Calculated properties

Calculations on a neutral O monovacancy (V_O) in Cl4 Cs2 O2 U1 (space group C2/m) (supercell size: 36 atoms, reference: pure elements) with DFT (r2SCAN) (remark: doubtful: it includes the strain energy of another functional's geometry) yield a defect formation enthalpy ΔH_f of 4.02 eV.

With BEEF-vdW, we obtain for a nanosheet of Fe1 Ta1 Te3 (space group P21/m) (layer count 1) an average DOS within approximately ±0.2 eV of the Fermi level of 0.368 states/eV per atom and a highest spin magnetic moment among all atomic sites of 2.114 Bohr magnetons.

Calculations on the (010) surface of La2NiAu2 (space group C2/m) (4.0 Å film) with hybrid DFT (HSE06) (remark: doubtful: it includes the strain energy of another functional's geometry) yield an E_surf of 1.00 J/m².

With MS-PBEl, we obtain for an As1 Ca1 Mg2 Sb1(11-20) slab (space group P3m1) (thickness t = 9.0 Å) a CBM depth below vacuum of 2.82 eV.

Calculations on a Cu1 Ga1 U1(10-10) slab (space group P63/mmc) (thickness t = 15.8 Å) with PBEsol+SOC yield an E_surf of 1.39 J/m².

Calculations on an Al atom occupying an In lattice site (Al_In) in Ba1 Cu3 In1 S4 (space group Ama2) (1 out of 4) with DFT (r2SCAN) yield an a-axis length of 10.52 Å, a unit-cell edge length b of 10.73 Å, a cell length c of 6.632 Å, a ⟨d_NN⟩ (dopant site, 4-fold coordination) of 2.283 Å and a ΔV/V (per-atom volumes) of -1.422 %.

Calculations on a nanosheet of P1 S2 Zr2 (space group R-3m) (layer count 1) with r²SCAN+D3(BJ) yield a vacuum work function of 5.54 eV.

Calculations on Ta substituting for Nb (5-fold site) in Ba2Nb5O9 (space group P4/mmm) (1 in 10) with hybrid DFT (HSE06) yield a ΔE_sub of 0.03 eV.

Calculations on a Mo atom occupying an Al lattice site (Mo_Al) in Al2 Pd1 (space group Fm-3m) (1 out of 32) with DFT-LDA (remark: doubtful: it includes the strain energy of another functional's geometry) yield a ΔE_sub of 2.80 eV.

With DFT-LDA, we obtain for an Al1 Cu2 Y3(110) slab (space group P4/mmm) (thickness t = 9.7 Å) a vacuum work function of 3.56 eV.

Calculations on an Au2 Cu5 Pd4(100) slab (space group C2/m) (thickness t = 12.8 Å) with PET-OMat-S (machine-learned potential) yield an E_surf of 1.50 J/m².

With DFT (r2SCAN), we obtain for an Al1 Ga2 Sb3(10-10) slab (space group P63mc) (thickness t = 3.7 Å) a valence band maximum below the vacuum level of 5.26 eV.

With DFT (r2SCAN), we obtain for a neutral vanadium monovacancy (v_V) (next to 8 V) in D03 V3Al (V-rich environment, 32 atoms per supercell) a defect formation enthalpy ΔH_f of 1.72 eV.

With rev-vdW-DF2, we obtain for B2 F2 O3 Pb1 (space group P31m) (remark: doubtful) a harmonic mean of the directional hole effective masses of 1.750 mₑ.

Calculations on TaIr (space group P4/mmm) with PET-OMat-S (machine-learned potential) yield a bulk modulus K of 261 GPa.

Calculations on a neutral Cl interstitial (Cl_i) in Cl6 K1 Na2 Sb1 (space group R3) (30-atom simulation cell) with MS0 (remark: doubtful: the moment doesn't fit the electron count, so bands are partly filled on this k-mesh) yield a computed maximum gap around the Fermi energy of 2.976 eV and a computed gap between the highest occupied and lowest unoccupied levels of 0.000 eV.

With hybrid DFT (HSE06), we obtain for YInO3 (space group Pnma) an a-axis length of 5.780 Å, a unit-cell edge length b of 8.145 Å and a cell length c of 5.471 Å.

Calculations on a film, in (10-10) orientation, of C3 Nb4 V2 (approximately 9 Å in thickness, {11-20}-oriented in the parent hexagonal frame, tantalum in place of the outermost niobium) with HISS yield a computed bandgap of 0.00 eV.

With PET-OMAD-S (machine-learned potential), we obtain for Ca1 N6 Y3 Zr2 (space group C2/m) a heat of formation of -1.82 eV atom⁻¹.

With DFT (r2SCAN), we obtain for Ba3Zn4Si4 (space group Immm) an a-axis length of 4.370 Å, a unit-cell edge length b of 4.795 Å and a cell length c of 25.04 Å.

Calculations on an Al1 Fe2 W1(110) slab (space group P4/mmm) (thickness t = 4.0 Å) with r²SCAN+SOC yield an average DOS within approximately ±0.2 eV of the Fermi level of 0.667 states/eV per atom, a highest spin magnetic moment among all atomic sites of 2.578 Bohr magnetons and a largest magnitude of the atomic orbital moment μ_L of 0.073 Bohr magnetons.

Calculations on an As1 Hf1 Sb1 Zr1(11-20) slab (space group P-3m1) (thickness t = 5.8 Å) with DFT (r2SCAN) yield an E_surf of 1.45 J/m².

With r²SCAN+SOC, we obtain for a neutral C-on-N antisite (site 3 of 3) in HfTi5C3N3 (space group P4mm) (48-atom cell, from the pure elements) a defect formation enthalpy ΔH_f of 1.57 eV.

Calculations on a neutral Hf monovacancy (V_Hf) in Hf1 N1 Sc1 (space group P3m1) (supercell size: 27 atoms, reference: pure elements) with r²SCAN-L (remark: doubtful: it includes the strain energy of another functional's geometry) yield a defect formation enthalpy ΔH_f of 3.17 eV.